Formula & Space group & Case & Theory & Remark & Result & lab value \\
\hline
Cu$_2$Zn$_{0.25}$Mn$_{0.75}$SiS$_4$ & Pmn2$_1$ & random solid solution & DFT-r2SCAN & - & formation energy -0.70 eV/atom & - \\
tetragonal Rh$_2$Si$_2$Y (101) surface & I4/mmm & Y-terminated, with Rh beneath & DFT-r2SCAN & - & WF 2.66 eV & - \\
Cu2ZnGeTeS3 & Cm & (20-1) surface, ending in Zn over 2 S & DFT-r2SCAN & - & WF 5.58 eV & - \\
diamond cubic Si & Fd$\bar{3}$m & (Zn$_{Si}$ + Se$_{Si}$) complex & DFT-r2SCAN & - & binding energy for Se$_{Si}^{••}$ + Zn$_{Si}$′ → (Se$_{Si}$–Zn$_{Si}$)$^{•}$ (positive means attraction) 1.89 eV; binding energy for Se$_{Si}^{•}$ + Zn$_{Si}$′ → (Se$_{Si}$–Zn$_{Si}$)$^{×}$ (positive means attraction) 2.18 eV & - \\
monoclinic ScSe$_3$Y & C2/m & V$_{Se}$ center, atomic position 4i: 0.25, 0, 0.74 & DD-RSH-CAM & further charges may be stable & ε(2+/+) − E$_v$ 1.65 eV; E$_c$ − ε(2+/+) 0.05 eV; ε(+/0) − E$_v$ 1.69 eV; E$_c$ − ε(+/0) 0.01 eV & - \\
monoclinic F$_2$NaNbO$_2$ (10$\bar{1}$) surface & P2$_1$/c & terminated by a half layer of F, with a half layer of F and O beneath, from the bulk band edges & DFT-r2SCAN & - & CBM depth below vacuum 4.78 eV & - \\
trigonal Br$_4$I$_3$Ta$_3$Te & P3m1 & - & r²SCAN+rVV10 & - & theoretical minimum direct band gap 0.90 eV; theoretical E$_{gap}$ with SO coupling 0.85 eV & - \\
2H-CuO$_2$Sc & P6$_3$/mmc & Sc$_{Cu}$ center, defect formation energy minimized over growth conditions & r²SCAN with HSE06 band edges & further charges may be stable & formation energy at the VBM for charge state -4 17.70 eV & - \\
Er(OH)3 & P63/m & (10-10) surface, ending in O over 2 H, from the bulk band edges & DFT-r2SCAN & 4f levels left out & CBM depth below vacuum 1.42 eV & - \\
rhombohedral OZr$_3$ (0001) surface & R$\bar{3}$c & O-terminated, with 3 Zr beneath & DFT-r2SCAN & - & WF 3.90 eV & - \\
C12H10O2PbS2 & P21/c & (001) surface, ending in H over H (out of HO), half a plane of H2C4, O (out of HO), C and C & r²SCAN+rVV10 & - & surface energy σ 0.25 J/m^2 & - \\
bixbyite In$_2$O$_3$ & - & (Ti$_{In}$ + Hf$_{In}$) complex & DFT-HSE06 & - & binding energy for Hf$_{In}^{•}$ + Ti$_{In}^{•}$ → (Hf$_{In}$–Ti$_{In}$)$^{••}$ (positive means attraction) -0.24 eV & - \\
tetragonal HgMg$_2$Se$_4$Zn & I$\bar{4}$2m & Li$_{Mg}$ center & DFT-HSE06 & - & ε(+/-) − E$_v$ 0.46 eV; E$_c$ − ε(+/-) 1.67 eV & - \\
Cu$_2$Hg$_{0.5}$Mn$_{0.5}$SiS$_4$ & Pmn2$_1$ & random solid solution & DFT-HSE06 & - & theoretical energy band gap 2.06 eV & - \\
zinc-blende AsGa & - & Zn$_{Ga}$ center & r²SCAN with HSE06 band edges & - & ε(0/-) − E$_v$ 0.03 eV; E$_c$ − ε(0/-) 1.32 eV & AsGa (F-43m): defect level above the valence band = 0.0307 eV (for Zn, acceptor, Ga site), defect level above the valence band = 31.4 meV (for Zn, acceptor) \\
norsethite BaC$_2$MgO$_6$ & R$\bar{3}$c & V$_{Ba}$ center & r²SCAN with HSE06 band edges & further charges may be stable & zero-phonon line for electron capture in charge state -1 4.15 eV; E$_{rel}$ (e⁻ capture at q = -1) 1.45 eV; mean energy of the phonons coupled to electron capture by a center of charge -1 87 meV; classical energy barrier to non-radiative electron capture by the defect in charge state -1 1.26 eV; luminescence band maximum for radiative capture of an electron by the defect with charge -1 2.70 eV; free-to-bound emission linewidth at 300 K (electron capture in charge state -1) 0.87 eV & - \\
monoclinic BaMnO$_7$P$_2$ (001) surface & P2$_1$/c & O-terminated, with Ba beneath, from the bulk band edges & r²SCAN+U & - & ionisation energy 5.63 eV & - \\
β-Ca$_3$N$_2$ & - & Si$_{N}$ center & DD-RSH-CAM & - & ε(0/-) − E$_v$ 1.40 eV; E$_c$ − ε(0/-) 0.62 eV & - \\
monoclinic Al$_2$As$_4$Sr$_3$ & C2/c & H$_{i}$ center, defect formation energy minimized over growth conditions & r²SCAN+rVV10 with HSE06 band edges & - & energy of defect formation with the Fermi level at the gap centre 0.77 eV & - \\
tetragonal BCa$_3$N$_3$ & P4/mmm & N$_{B}$ center, defect formation energy minimized over growth conditions & r²SCAN with HSE06 band edges & further charges may be stable & energy of defect formation with the Fermi level at the gap centre 1.73 eV & - \\
CsBaB3O6 & P321 & O vacancy, site 6g at 0.09 0.5 0.7 & DD-RSH-CAM & further charges may be stable & ε(2+/0) − E$_v$ 4.76 eV; E$_c$ − ε(2+/0) 3.45 eV & - \\
orthorhombic CN$_4$Sr$_4$ (001) surface & Pnma & Sr-terminated, with Sr and N beneath, from the bulk band edges & DFT-r2SCAN & - & ionisation energy 2.29 eV & - \\
monoclinic Ga$_2$O$_3$ & - & (V$_{Ga}$ + Al$_{Ga}$) complex & DFT-HSE06 & Al_Ga–v_Ga(+1) can rearrange into a lower defect; Al_Ga–v_Ga can rearrange into a lower defect; v_Ga(+1) can rearrange into a lower defect; the host may rearrange around v_Ga(+1); v_Ga can rearrange into a lower defect & binding energy for Al$_{Ga}^{×}$ + V$_{Ga}^{•}$ → (Al$_{Ga}$–V$_{Ga}$)$^{•}$ (positive means attraction) -0.88 eV & - \\
orthorhombic CN$_2$OSn$_2$ (100) surface & Pccn & terminated by a half layer of N, with a half layer of C, Sn, a half layer of N and O beneath & DFT-r2SCAN & - & surface energy σ 0.39 J/m^2 & - \\
tetragonal Cu$_5$ScZn$_2$ & P4/mmm & - & DFT-r2SCAN & - & formation energy -0.10 eV/atom & - \\
tetragonal Co$_2$Ge$_2$Sr & I4/mmm & neutral V$_{Sr}$ center, μ_Sr at the Sr-rich limit & DFT-r2SCAN & - & energy of formation with atoms fixed at their unrelaxed positions 3.75 eV; total magnetic moment change ΔM 0.0 μ_B & - \\
orthorhombic C$_8$H$_6$Br$_2$CdN$_4$ (001) surface & Cmcm & Br-terminated, with CdC$_8$N$_4$H$_6$ beneath, from the bulk band edges & r²SCAN+rVV10 & - & ionisation energy 7.16 eV & - \\
wurtzite OZn & P6$_3$mc & (H$_{i}$ + Sn$_{Zn}$) complex & DFT-r2SCAN & Sn_Zn–H_i(+3) is lower with its parts further apart & ε(3+/+) − E$_v$ 0.54 eV & - \\
lindbergite (MnC₂O₄·2H₂O) & - & (0 0 1) facet, 2 O termination above CH₂, from the bulk band edges & DFT-HSE06 & - & CBM depth below vacuum 3.88 eV & - \\
Ti$_5$Ge$_{1.5}$Si$_{1.5}$ & P6$_3$/mcm & random solid solution & DFT-r2SCAN & - & mean atomic volume 15.7 Å³/atom & - \\
Bi-II (001) surface & - & Bi-terminated, with Bi beneath & r²SCAN+rVV10 & - & out-of-plane displacement of outer bismuth atoms (positive away from the slab centre) -0.01 Å & - \\
trigonal Nb$_7$S$_8$ (0001) surface & P3m1 & S-terminated, with 3 Nb beneath & DFT-r2SCAN & - & WF 4.49 eV & - \\